Computed values

rhombohedral CoMn2TiO6 (cobalt manganese titanium oxide) (R3, no. 146) by r2SCAN+U => average electron effective mass 4.30 mₑ
LiSrRhH6 (F-43m) by DFT (r2SCAN) => E_hull 0.0 meV/atom, cohesive energy 3.10 eV atom⁻¹, density ρ 3.48 g cm⁻³
C-type RhP3O9 by r2SCAN shifted to the HSE06 gap => refractive index at 589 nm for light polarized at 49° to a 1.76, RI at 589 nm (along b) 1.76, refractive index (589 nm, 12° from c) 1.82
hexagonal Sr (strontium) (P63/mmc, no. 194) by DFT (r2SCAN) => real relative permittivity (n² − k²) at 633 nm -7.9, dielectric loss factor ε″ at 633 nm wavelength 7.7